{"compound": "Fe2NiZnN", "space_group": "Cmmm", "method": "r²SCAN", "nearest-neighbour bond length d(Fe–N) [Å]": 1.89, "nearest-neighbour bond length d(Ni–N) [Å]": 1.90, "nearest-neighbour bond length d(Ni–Zn) [Å]": 2.59}
{"compound": "Ca4Y3ScSe8", "space_group": "R-3m", "method": "r²SCAN", "nearest-neighbour bond length d(Sc–Se) [Å]": 2.83, "nearest-neighbour bond length d(Y–Se) [Å]": 2.88, "nearest-neighbour bond length d(Ca–Se) [Å]": 2.91}
{"compound": "Cs2TiTeS2", "space_group": "Cmcm", "method": "r²SCAN+rVV10", "nearest-neighbour bond length d(Ti–S) [Å]": 2.39, "nearest-neighbour bond length d(Ti–Te) [Å]": 2.61, "nearest-neighbour bond length d(Cs–S) [Å]": 3.50}
{"compound": "CuSbO3F", "space_group": "P-1", "method": "r²SCAN+U", "nearest-neighbour bond length d(Cu–O) [Å]": 1.85, "nearest-neighbour bond length d(Sb–O) [Å]": 1.85, "nearest-neighbour bond length d(Cu–F) [Å]": 2.02}
{"compound": "Ca2Cu3Zn", "space_group": "Fmmm", "method": "r²SCAN", "nearest-neighbour spacing d(Cu–Cu) [Å]": 2.40, "nearest-neighbour bond length d(Cu–Zn) [Å]": 2.44, "nearest-neighbour bond length d(Ca–Cu) [Å]": 3.09}
{"compound": "ScZrCo", "space_group": "Cm", "method": "r²SCAN", "nearest-neighbour bond length d(Zr–Co) [Å]": 2.59, "nearest-neighbour bond length d(Sc–Co) [Å]": 2.60}
{"compound": "SrBi3O4I3", "space_group": "I4mm", "method": "r²SCAN+rVV10", "nearest-neighbour bond length d(Bi–O) [Å]": 2.21, "nearest-neighbour bond length d(Sr–O) [Å]": 2.48, "nearest-neighbour bond length d(Bi–I) [Å]": 3.32, "nearest-neighbour bond length d(Sr–I) [Å]": 3.40}
{"compound": "AgAsSe2", "space_group": "P4mm", "method": "r²SCAN", "nearest-neighbour bond length d(As–Se) [Å]": 2.34, "nearest-neighbour bond length d(Ag–Se) [Å]": 2.66}
{"compound": "CrNiPd14", "space_group": "Amm2", "method": "r²SCAN", "nearest-neighbour bond length d(Ni–Pd) [Å]": 2.63, "nearest-neighbour bond length d(Cr–Pd) [Å]": 2.65, "nearest-neighbour spacing d(Pd–Pd) [Å]": 2.71}
{"compound": "C20H28CuNa2O26", "space_group": "C2/m", "method": "r²SCAN+rVV10", "nearest-neighbour bond length d(H–O) [Å]": 0.97, "nearest-neighbour bond length d(H–C) [Å]": 1.08, "nearest-neighbour bond length d(C–O) [Å]": 1.22, "nearest-neighbour spacing d(C–C) [Å]": 1.39, "nearest-neighbour bond length d(Cu–O) [Å]": 1.97, "nearest-neighbour bond length d(Na–O) [Å]": 2.27}
{"compound": "Na2Cr2VTe6", "space_group": "C2/m", "method": "r²SCAN+rVV10", "nearest-neighbour bond length d(Cr–Te) [Å]": 2.74, "nearest-neighbour bond length d(V–Te) [Å]": 2.75, "nearest-neighbour bond length d(Na–Te) [Å]": 3.17}
{"compound": "TlTaSBr4", "space_group": "C2", "method": "r²SCAN+rVV10", "nearest-neighbour bond length d(Ta–S) [Å]": 2.17, "nearest-neighbour bond length d(Ta–Br) [Å]": 2.53, "nearest-neighbour bond length d(Tl–Br) [Å]": 3.43}
{"compound": "LuFeBr", "space_group": "P-3m1", "method": "r²SCAN+rVV10", "nearest-neighbour spacing d(Fe–Fe) [Å]": 2.19, "nearest-neighbour bond length d(Lu–Br) [Å]": 2.88, "nearest-neighbour bond length d(Lu–Fe) [Å]": 2.88}
{"compound": "Nb5Cr4Fe", "space_group": "P4/mmm", "method": "r²SCAN", "nearest-neighbour bond length d(Nb–Cr) [Å]": 2.67, "nearest-neighbour bond length d(Nb–Fe) [Å]": 2.67}
{"compound": "Zr3Ni8In", "space_group": "R3m", "method": "r²SCAN", "nearest-neighbour spacing d(Ni–Ni) [Å]": 2.41, "nearest-neighbour bond length d(Zr–Ni) [Å]": 2.78, "nearest-neighbour bond length d(Ni–In) [Å]": 2.83}
{"compound": "FrPbI2Br", "space_group": "P4/mmm", "method": "r²SCAN+rVV10", "nearest-neighbour bond length d(Pb–Br) [Å]": 2.94, "nearest-neighbour bond length d(Pb–I) [Å]": 3.15, "nearest-neighbour bond length d(Fr–I) [Å]": 4.30}
{"compound": "Fe4Co8Al3Si", "space_group": "R-3m", "method": "r²SCAN", "nearest-neighbour bond length d(Co–Si) [Å]": 2.38, "nearest-neighbour bond length d(Fe–Co) [Å]": 2.40, "nearest-neighbour bond length d(Co–Al) [Å]": 2.44}
{"compound": "CsAc2(IO6)(O2)", "space_group": "P2/m", "method": "r²SCAN", "nearest-neighbour spacing d(O–O) [Å]": 1.50, "nearest-neighbour bond length d(I–O) [Å]": 1.87, "nearest-neighbour bond length d(Ac–O) [Å]": 2.49, "nearest-neighbour bond length d(Cs–O) [Å]": 3.14}
{"compound": "Mg3Rh2", "space_group": "P4/mbm", "method": "r²SCAN", "nearest-neighbour bond length d(Mg–Rh) [Å]": 2.63}
{"compound": "FeSe2F2", "space_group": "Cmmm", "method": "r²SCAN+rVV10", "nearest-neighbour bond length d(Fe–F) [Å]": 1.92, "nearest-neighbour spacing d(Se–Se) [Å]": 2.48}
{"compound": "WPt6Zn", "space_group": "P4/mmm", "method": "r²SCAN", "nearest-neighbour spacing d(Pt–Pt) [Å]": 2.74, "nearest-neighbour bond length d(W–Pt) [Å]": 2.74, "nearest-neighbour bond length d(Pt–Zn) [Å]": 2.78}
{"compound": "Y2Ag3Au", "space_group": "P4mm", "method": "r²SCAN", "nearest-neighbour bond length d(Y–Ag) [Å]": 2.98, "nearest-neighbour spacing d(Ag–Ag) [Å]": 2.99, "nearest-neighbour bond length d(Y–Au) [Å]": 2.99}
{"compound": "Sr5In2As6", "space_group": "Pbam", "method": "r²SCAN+rVV10", "nearest-neighbour spacing d(As–As) [Å]": 2.51, "nearest-neighbour bond length d(In–As) [Å]": 2.65, "nearest-neighbour bond length d(Sr–As) [Å]": 3.15}
{"compound": "Ga2SeS2", "space_group": "Cc", "method": "r²SCAN", "nearest-neighbour bond length d(Ga–S) [Å]": 2.21, "nearest-neighbour bond length d(Ga–Se) [Å]": 2.43}